formula  case  theory  remark  infrared intensity per cell, sum of the two in-plane polarizations [km/mol]
Q³ α-cristobalite SiO$_{2}$(101) surface (4.9 SiOH nm⁻²)  band of the antisymmetric Si-O stretch of O bonded to two Si (one mode per cell) at the reacting site before the step O-SiMe3* + [AlMe2(OiPr)]2 → O-Al2Me3(OiPr)2* + SiMe4 (earlier: SiMe3(NMe2) binds at O-H and loses NMe2 as HNMe2), in-plane cell area of 1.6 nm²  DFT (PBEsol)  not checked against measurements; rough, from few k-points  9.7